We ran r²SCAN+rVV10//rev-vdW-DF2 on IrCl3 adsorbed on Ir(111) precovered with 4.8 C2H5 per nm² (1.03 nm² cell) (remark: the same calculation in rev-vdW-DF2 missed its lab check on clean surfaces; it may split as it lands) and found that its coverage-induced change in adsorption energy from the clean surface (positive if weaker) is 0.92 eV.
When Rh(C₂H₄)₂(acac)* on Rh(111) with 10.2 pre-adsorbed H* per nm² (1.57 nm² cell, acac: acetylacetonate) is calculated with optB88-vdW//rev-vdW-DF2 (remark: the same calculation in rev-vdW-DF2 missed its lab check on clean surfaces; it may split as it lands), the coverage-induced change in adsorption energy from the clean surface (positive if weaker) is 0.31 eV.
When Ru(Me-amd)2(CO)2 adsorbed on Ru(10-15) precovered with 5.9 CH3 per nm² (1.69 nm² cell, Me-amd: N,N'-dimethylacetamidinate) is calculated with r²SCAN+rVV10//rev-vdW-DF2 (remark: the same calculation in rev-vdW-DF2 missed its lab check on clean surfaces; the layer rearranges into a higher form than its reference, and a lower one may exist; an adsorbed state may be short-lived; the search may have missed a lower arrangement of the layer), the coverage-induced change in adsorption energy from the clean surface (positive if weaker) is 3.78 eV.
We ran RPBE//rev-vdW-DF2 on MoF₅ on the (110) surface of molybdenum precovered with 10.7 CO species per nm² (1.12 nm² cell) (remark: the same calculation in rev-vdW-DF2 missed its lab check on clean surfaces; an adsorbed state may be short-lived; it may split as it lands; it binds differently on the clean surface) and found that its coverage-induced change in adsorption energy from the clean surface (positive if weaker) is 3.43 eV.